Computed values

- PtFeBa2O6 (Fm-3m): SevenNet-0 (machine-learned potential) GH 63.65 GPa, Young's modulus (Voigt–Reuss–Hill average) 166.8 GPa, ν (Hill average) 0.310, vL (polycrystal) 5.500 km s⁻¹, polycrystalline transverse sound velocity 2.885 km s⁻¹, elastic-constant Debye temperature TD 403.5 K
- AgNi (Pmma), alternating spin-up and spin-down (010) planes: DFT-r2SCAN (remark: doubtful: it includes the strain energy of another functional's geometry) ΔE relative to the ferromagnetic (FM) start 23.89 meV per Ni atom